TiTa6WP8(110) surface (Cmm2, No. 35) | r²SCAN | surface energy 2.3 J/m2
antiperovskite Sc3InN(111) surface | r²SCAN | work function 4.2 eV
Co6GeSi(112) surface (P4/mmm, No. 123) | r²SCAN (remark: on (112), next to Co) | barrier to splitting adsorbed H2O in r2SCAN 0.79 eV | barrier to splitting gaseous H2O in r2SCAN 0.37 eV | energy of H2O's fragments side by side in r2SCAN -1.04 eV | transition-state energy for splitting H2O in r2SCAN 0.37 eV
LaBiAl2O6 (R3, No. 146) | HSEsol | net moment 0.0 μB/atom
barium hexathiohypodiphosphate (P21/c, No. 14) | an estimate of Ce³⁺'s light (r2SCAN+U ΔSCF and a learned potential's force constants, scaled to measurement) | estimated energy of Ce³⁺'s 5d-4f emission 3.20 eV
FeNi2 (Immm) | r²SCAN | energy of formation -0.1 eV/atom
Cu2B2O3I2 (C2), neutral Cu vacancy, Cu-rich | r²SCAN | defect formation energy -0.1 eV
PdHf4Zr3O16 (P1, No. 1) | r²SCAN | shear modulus 96 GPa | Young's modulus 250 GPa
ilmenite-type calcium stannate | r2SCAN+U, scaled to measurement | energy of Mn²⁺'s emission from r2SCAN+U 2.22 eV
FeCo5 (Cmmm, No. 65) | r²SCAN | bulk modulus 204 GPa
Al15GeTe8S16 (Cm, No. 8) | r2SCAN+rVV10 (remark: the magnetic order is undecided) | largest atomic moment 0.18 μB | magnetisation 0.01 T | lead of parallel spins over the best other order 0.0 meV per magnetic atom
CdZnMn2Te4 (I-42m, No. 121), neutral vacancy on the tellurium sublattice (V_Te), Te-rich chemical potentials | r2SCAN+rVV10 | defect formation energy 3.2 eV
BaSc3S4(01-18) surface (R-3m, No. 166) | r²SCAN | work function 2.2 eV
Y3Ir2In3(10-10) surface (P-62m, No. 189) | RPBE | adsorption energy of H by RPBE -0.43 eV | adsorption energy of S by RPBE -2.06 eV | adsorption energy of H less that of S by RPBE 1.63 eV
Na2Mg2NiAl22Ti2O41 (C2/m, No. 12) | r²SCAN | volume 10 Å³/atom
Ni3Sn2 (Pnma) | HSE06 | density 9.20 g/cm³ | energy above competing phases -20 meV/atom